Calculated properties

| crystal | symmetry | system | method | remark | work function Φ [eV] |
|---|---|---|---|---|---|
| monoclinic SnTiSSe3 | Cm, no. 8 | atomically thin sheet, 2 monolayers | SG4 | doubtful | 5.66 |
| tetragonal AlAu4 (100) | I4/m, no. 87 | thickness t = 10.8 Å | GGA-PBEsol | - | 5.10 |
| AgAu2Nb | - | thin film exposing the (110) face, roughly 8 angstroms thick | GGA-PBEsol | - | 4.61 |
| LaPtPdAl2 | P4/nmm | (100) surface, 8.7 Å film | TM | - | 3.89 |
| ZrCoPt2 | I4/mmm | (100) surface, 3.9 Å film | GGA-PBEsol | - | 4.39 |
| tetragonal ScLa2Te2S2 (100) | I4/mmm, no. 139 | thickness t = 7.2 Å | DFT-LDA | - | 3.55 |
| trigonal In2Hf6N (10-10) | P-3m1, no. 164 | thickness t = 10.8 Å | r2SCAN+SOC | - | 4.15 |
| cubic MoVNb2 (110) | Fm-3m, no. 225 | thickness t = 8.9 Å | HSE | - | 4.60 |
| Y3Ni2CuAl3 | - | (10-10) film, about 12 Å thick (on the ordered crystal's own axes), with Sc for the outermost Y | GGA-PBEsol | - | 3.47 |
| MoFe2Pt3 | P4/mmm | (110) surface, 7.6 Å film | MS-B86bl | - | 4.79 |
| Pd2AuSn4 | R-3m | (10-11) surface, 3.7 Å film | HSE | - | 4.29 |
| Mg2Zr2Zn | - | (001) film, about 10 Å thick (on the ordered crystal's own axes) | optB88-vdW | - | 3.08 |
| rhombohedral WV4 (0001) | R-3m, no. 166 | thickness t = 13.0 Å | HSE | - | 3.94 |
| Sn5S6Se4 | - | As(S) (site 2 of 3) in a sheet, substitution level 1/12 | DFT-LDA | doubtful | 6.45 |
| tetragonal Ni2HfB2 (100) | I4/mmm, no. 139 | thickness t = 5.1 Å | HSE | - | 4.25 |
| cubic Zn2IrTa (110) | F-43m, no. 216 | thickness t = 6.5 Å | HSE | - | 4.60 |